Simulation summary

HSE06 run on InP in F-43m, Ag migration by the interstitial mechanism, zinc-blende, charge +1 finished: migration barrier (in all three dimensions) = 0.48 eV
r2SCAN with HSE06 band edges run on Ba3SrZn2W2O12 in R3m, Al on Zn's site, site 3a at 0 0 0.12, in the growth that favours it most (remark: further charges may be stable) finished: formation energy with Fermi level at valence band top (charge +1) = -3.08 eV
r2SCAN run on Sb2(SO4)3 in P21/c, self-trapped electron finished: trapping energy = 1.62 eV, level below conduction band = 3.84 eV, distortion energy = 2.22 eV, hopping barrier = 0.81 eV
r2SCAN+rVV10 with HSE06 band edges run on SnF4 in I4/mmm, O on F's site, site 4c at 0 0.5 0, in the growth that favours it most (remark: further charges may be stable) finished: formation energy with Fermi level in mid gap = 2.03 eV